| Crystal | Case | Theory | Remark | Zero-point correction ΔE_ZPE to the energy of reaction from isolated reactants to isolated products [eV] |
|---|---|---|---|---|
| a-SiO₂ with Si-CH₃ species at an areal density of 4.1 nm⁻² | etch step (*O)3Si(CH3) + H2O(g) → (*O)3Si(OH) + CH4(g) (H2O replacing CH3), at the Si that starts bonded to O at 1.61, O at 1.64, O at 1.66 and C at 1.84 Å, whose 1.84 Å bond breaks, 1.45 nm² cell | r2SCAN+rVV10 | may include the release of crowding strain; one patch of a glass that a learned potential made; one site of one small amorphous model | 0.01 |
| amorphous Si₃N₄ surface bearing 4.3 fluorine atoms and 4.3 NH groups per square nanometer | etch step (*N)3SiF + HF(g) + H2O(g) → (*N)2SiF2 + *NH + H2O(g) (HF breaking the Si-N back bond, with H2O as the proton's relay), at the Si that starts bonded to F at 1.58, N at 1.73, N at 1.77 and N at 1.80 Å, whose 1.77 Å bond breaks, 1.16 nm² cell | r2SCAN+rVV10 | its edge-sharing tetrahedra may be unusually reactive; one patch of a glass that a learned potential made; one site of one small amorphous model; the surface is metastable, as it has a lower form | 0.13 |